- (0001) surface of β-Si3N4 with NH2 and NH coverages of 6.0 and 6.0 nm⁻², surface N atom (bonded to H and Si, and to Ru of the adsorbate; accepting an H bond from N; level with the adsorbate-free surface's top heavy atom) beside the adsorbed product of the step N-H* + Ru(EtCp)2 → N-Ru(EtCp)* + EtCpH, coverage 0.67 per nm²: PBEsol ΔSCF on r2SCAN+rVV10 geometries (remark: its lab check passed, but had no case like this; the product may have lower forms) N 1s BE (vs. E_vac of the adsorbate-free surface, one-point calibration to experiment) 400.82 eV, N 1s chemical shift referenced to the substrate's own N 1s line 0.27 eV
- α-cristobalite SiO2(101) with 4.9 F per nm², N atom (bonded to H and 2 C, and to Si of the surface) of intact adsorbed HNMe2, coverage 0.61 per nm²: r2SCAN ΔSCF on r2SCAN+rVV10 geometries (remark: its lab check passed, but had no case like this) N 1s BE (vs. E_vac of the adsorbate-free surface, one-point calibration to experiment) 406.98 eV